At the CCSD(T)//ωB97X-D3(BJ) level, the gas-phase dissociative electron attachment e⁻ + AlH(PH3) → Al(PH3) + H⁻ (remark: not checked against measurements) shows a 0 K thermochemical threshold energy of 2.29 eV. According to PBEsol on rescaled r²SCAN geometries, one fluorine atom introduced into the amorphous Ti$_{42}$Si$_{8}$N$_{50}$ structure (in one cell, at the highest saddle of the easiest endless path, with nearby atoms Ti 1.97, Ti 2.01, N 2.15, N 2.25 Å away, without zero-point energy) (remark: not checked against measurements; for H in metallic glasses such barriers are mostly above the measured ones; a learned potential made the glass) has an E$_{a}$,perm (per atom, vs. F$_{2}$ gas) of -1.38 eV and an activation energy of the diffusion coefficient of 3.06 eV. At the r²SCAN level, tetragonal Ti$_{2}$Ga$_{3}$ (space group P4/m) (cell and coordinates from the r²SCAN meta-GGA) shows a ρλ along the a axis at constant λ of 14.1 ×10⁻¹⁶ Ω m², a ρλ along the c axis at constant λ of 19.4 ×10⁻¹⁶ Ω m² and a ratio λ/⟨σ⟩ of mean free path to direction-averaged conductivity (constant λ) of 15.5 ×10⁻¹⁶ Ω m². According to RPBE//r²SCAN+rVV10, the reaction C5H14NSi* + H2 → SiMe3(NMe2) + H* at a full inhibitor layer of (dimethylamino)trimethylsilane (bound by SiMe3(NMe2) → SiC5H14N* + ½ H2; 1.9 per nm²) on clean (0001) facet of Ru (1.57 nm² of surface per supercell) (remark: r2SCAN+rVV10 missed its lab check on layers' densities and losses; a barrierless path may exist) has a transition-state energy referenced to the reactants at infinite separation of 0.29 eV and a maximum activation energy from any minimum along the reaction path of 0.90 eV.